DFT results

According to r2SCAN+rVV10, the hexagonal La$_{2}$O$_{3}$(0001) surface, bare to begin with, after 0.8 O per nm² were each replaced by 2 Br (1.20 nm² supercell) has a change in the vacuum level from the unmodified surface, with potentials aligned deep in the slab of 0.82 eV. According to RPBE//r2SCAN+rVV10, the reconstructed clean β-Si$_{3}$N$_{4}$(0001) surface after adsorption of 18.7 H/nm² (1.50 nm² supercell) (remark: a rebuilt layer, which a real surface needn't reach) has a change in the vacuum level from the unmodified surface, with potentials aligned deep in the slab of -1.18 eV. At the r2SCAN+rVV10 level, Si(111) bearing one F per top Si atom, following adsorption of 3.5 F per nm² (1.15 nm² supercell) (remark: a rebuilt layer, which a real surface needn't reach; this method missed its lab check on level shifts) shows a change in the vacuum level from the unmodified surface, with potentials aligned deep in the slab of -0.29 eV. At the rev-vdW-DF2//r2SCAN+rVV10 level, initially bare m-WO$_{3}$(001) after substitution of 0.9 O/nm² by 2 Cl per O removed (1.08 nm² supercell) shows a change in the vacuum level from the unmodified surface, with potentials aligned deep in the slab of 0.26 eV. At the r2SCAN+rVV10 level, initially bare α-Al2O3(1-102), after adsorbing 6.6 HBr per nm² (1.22 nm² cell) (remark: a rebuilt layer, which a real surface needn't reach) shows a change in the vacuum level from the unmodified surface, with potentials aligned deep in the slab of 1.88 eV. According to rev-vdW-DF2//r2SCAN+rVV10, S-substituted MgO(100) (0.7 O per nm² replaced, starting from the bare surface) (1.41 nm² supercell) has a change in the vacuum level from the unmodified surface, with potentials aligned deep in the slab of 0.44 eV. According to HSE06//r2SCAN+rVV10, Ge(100)-(2×1), with one OH and one H on each dimer, and every OH on the same side of the row, after replacing 1.6 OH per nm² by F (1.28 nm² cell) (remark: r2SCAN+rVV10 missed its lab check on level shifts) has a change in the vacuum level from the unmodified surface, with potentials aligned deep in the slab of 0.54 eV. At the rev-vdW-DF2//r2SCAN+rVV10 level, initially clean, unterminated 4H-SiC(11-20) after adsorbing 1.9 nm⁻² of I (1.07 nm² supercell) (remark: r2SCAN+rVV10 missed its lab check on level shifts) shows a change in the vacuum level from the unmodified surface, with potentials aligned deep in the slab of -0.19 eV. According to r2SCAN+rVV10, initially clean bixbyite Y$_{2}$O$_{3}$(111) with 3.1 O atoms per nm² each replaced by 2 Br (1.94 nm² supercell) (remark: a rebuilt layer, which a real surface needn't reach) has a change in the vacuum level from the unmodified surface, with potentials aligned deep in the slab of 1.61 eV. At the rev-vdW-DF2//r2SCAN+rVV10 level, GaN(0001), with OH on three in four of the top Ga atoms and H2O on the rest, after adsorbing 5.7 HF per nm² (1.05 nm² cell) (remark: a rebuilt layer, which a real surface needn't reach; the polar slab has an unscreened field; the starting surface has a lower form) shows a change in the vacuum level from the unmodified surface, with potentials aligned deep in the slab of 0.76 eV.